DFT results

According to DFT-HSE06, Ca2Au2Zn in No. 127 has a density of states within about 0.2 eV of the Fermi level of 0.397 states/eV per atom.
According to DFT-HSE06, MoPt in No. 51 has a density of states within about 0.2 eV of the Fermi level of 0.433 states/eV per atom and a mean Fermi velocity of 5.679 10⁵ m/s.